formula, symmetry, case, theory, remark, result
CdAg2GeSeTe3, "Cm, no. 8", uniaxially strained by +1% along [100], SG4, without LO-TO splitting, highest optical phonon frequency at Γ 238 cm-1
NbCoNiSi2 (niobium cobalt nickel silicide), "I-4m2, no. 119", -, HSE12, doubtful, volume per atom 13 A^3/atom
brownmillerite In2Sr2O5, "Ima2, no. 46", uniaxially strained by +1.6% along [100], PBEsol, doubtful, one-third of the trace of the high-frequency dielectric tensor 4.322; directionally averaged long-wavelength refractive index 2.079
Sc2S3, P21/m, -, PET-MAD-S 1.6+D3(BJ) (machine-learned potential), -, volume per atom 21 A^3/atom